DFT results

r2SCAN+U run on CuPd4O5 (space group Ama2, no. 40) finished: bulk modulus B = 178 GPa
r²SCAN run on Sr3Mg2CdZn3Sb6 (space group P2/m, no. 10) finished: bulk modulus B = 44 GPa
r²SCAN run on BaMg4Cd2 (space group P42/mnm) finished: bulk modulus B = 35 GPa
r²SCAN run on NbRuB (space group Pmma) finished: bulk modulus B = 288 GPa
r²SCAN run on MnNi8 (space group I4/mmm) finished: bulk modulus B = 204 GPa
r2SCAN+rVV10 run on Mg2Sn2As3P (space group C2, no. 5) finished: bulk modulus B = 57 GPa
r²SCAN run on ordered Sn0.5Ge0.125Si0.375 (space group P-43m, no. 215) finished: bulk modulus B = 61 GPa
LDA run on LiMg2Si4As7 (space group P21, no. 4) finished: bulk modulus B = 61 GPa
r2SCAN+U run on HfW2O8 (space group P213) finished: bulk modulus B = 103 GPa [experiment: bulk modulus 69 GPa (α, 298 K)]
r²SCAN run on V5Mn7Fe4 (space group P-43m, no. 215) finished: bulk modulus B = 76 GPa
r²SCAN run on MgReC2 (space group P63/mmc) finished: bulk modulus B = 229 GPa
r2SCAN+rVV10 run on β-gallium oxide hydroxide finished: bulk modulus B = 163 GPa
r²SCAN run on Sr2CaAlO4F (space group Fmmm, no. 69) finished: bulk modulus B = 106 GPa
r2SCAN+rVV10 run on Ga2GeTe (space group Pmc21, no. 26) finished: bulk modulus B = 55 GPa
r2SCAN+rVV10 run on ordered Na0.25Li2.75P (space group P3m1, no. 156) finished: bulk modulus B = 40 GPa
r2SCAN+rVV10 run on PbBi2S4 (space group R-3m, no. 166) finished: bulk modulus B = 39 GPa [experiment: PbBi2S4 (galenobismutite, Pnma): bulk modulus 43.9 GPa (single crystal, single-crystal X-ray diffraction)]
r²SCAN run on Re3H (space group R-3c, no. 167) finished: bulk modulus B = 386 GPa
r²SCAN run on Ta3Mo3N4 (space group Amm2, no. 38) finished: bulk modulus B = 331 GPa
r²SCAN run on LaPt3Se4 (space group Pm-3n, no. 223) finished: bulk modulus B = 108 GPa
r2SCAN+rVV10 run on NaInSe2 (space group R-3m, no. 166) finished: bulk modulus B = 46 GPa
r²SCAN run on Hf2SnGeO8 (space group I-42m) finished: bulk modulus B = 222 GPa
r2SCAN+rVV10 run on In3AsSe6 (space group P-1, no. 2) finished: bulk modulus B = 26 GPa
PBEsol run on HfPd2Ag3 (space group P4/mmm, no. 123) finished: bulk modulus B = 150 GPa
r2SCAN+rVV10 run on Co2CrRh3S8 (space group R-3m) finished: bulk modulus B = 106 GPa
r²SCAN run on wurtzite boron monophosphide finished: bulk modulus B = 170 GPa [experiment: BP (F-43m): bulk modulus 169 GPa]
r²SCAN run on Ni2Be3Si (space group R-3m, no. 166) finished: bulk modulus B = 171 GPa
r²SCAN run on BC2P (space group Pna21, no. 33) finished: bulk modulus B = 283 GPa
r²SCAN run on tetragonal lithium indate finished: bulk modulus B = 108 GPa
r²SCAN run on ordered Ta0.25Nb0.75C (space group Pm-3m, no. 221) finished: bulk modulus B = 320 GPa
r2SCAN+U run on NiB4O7 (space group F-43m) finished: bulk modulus B = 207 GPa
r²SCAN run on CaAl3 (space group P63/mmc, no. 194) finished: bulk modulus B = 63 GPa
r2SCAN+rVV10 run on Li3Mg2CdBi3 (space group Imm2, no. 44) finished: bulk modulus B = 36 GPa